DFT results

Formula	Space group	System	Method	Volume [Å³ per atom]
Al3InN4	Cm	-1% uniaxial strain along [001]	PBE+D3(BJ)	12